Simulation summary

formula & symmetry & case & functional & mean outward shift of the defect site's first shell of neighbours [Å] & largest shift of a host atom [Å] \\
\hline
Cu4GaTe5 & Cm & neutral Te vacancy (site 3 of 5), 30-atom cell & r2SCAN & -0.771 & 3.372 \\
SnGa2MgN4 & Pm, monoclinic & neutral point defect Mg_{Sn}, 32 atoms/cell & r2SCAN & -0.001 & 0.084 \\
AlZn3 & I4/mmm, tetragonal & neutral point defect Zn_{Al}, 32 atoms/cell & r2SCAN & -0.011 & 0.020 \\
Bi3Mg4 & I-43d, cubic & neutral point defect Mg_{Bi}, 28 atoms/cell & r2SCAN & 0.206 & 0.257 \\
Al4Cu2Rh & Cmmm, orthorhombic & neutral point defect Al_{Rh}, 42 atoms/cell & r2SCAN & 0.047 & 0.135 \\
Cu2AuY3Mg3 & P31m, trigonal & neutral point defect V_{Cu}, 27 atoms/cell & r2SCAN & 0.060 & 0.099 \\
TaW5Mo2 & Pbam & neutral W-on-Ta antisite, 32-atom cell & r2SCAN & -0.016 & 0.019 \\
ordered Si0.5Ge0.3Sn0.2 & Imm2, orthorhombic & neutral point defect V_{Sn} (next to 2 Ge and 2 Si), 30 atoms/cell & r2SCAN & -0.377 & 0.478 \\